Calculated properties

According to PBEsol on HSE06 geometries, a Cd_Si center in diamond cubic Si (space group Fd-3m) (charge -1, spin 1/2, about Cs symmetry, nucleus: Si with 4 Si at 2.35 to 2.36 Å, 6.07 Å from the atom with the most spin, mean of 2 alike) (remark: sensitive to the k-mesh) has a ∫(ρ↑ − ρ↓) dV over the atom's Voronoi cell of 0.026 electrons.